Calculated properties

With harmonic transition-state theory on optB88-vdW//rev-vdW-DF2, we obtain for the reaction H2O2* → 2 OH* on Ir(111) precovered with 2.5 Me-amd per nm² (1.61 nm² cell, Me-amd: N,N'-dimethylacetamidinate) (remark: the same calculation in rev-vdW-DF2 missed its lab check on clean surfaces' barriers) a log10 of the forward rate coefficient in s⁻¹ at 200 °C of 10.5, a log10 of the forward rate coefficient in s⁻¹ at 300 °C of 10.8, a log10 of the forward rate coefficient in s⁻¹ at 400 °C of 11.0 and a log₁₀(k_−1/s⁻¹), reverse step, per site with θ = 1 for each reacting adsorbate, T = 300 °C of -8.4.